First-principles data

CrO₈RbS₂ (P-3) by HSE06 hybrid DFT (remark: doubtful) => orientationally averaged effective hole mass (harmonic average) 6.035 mₑ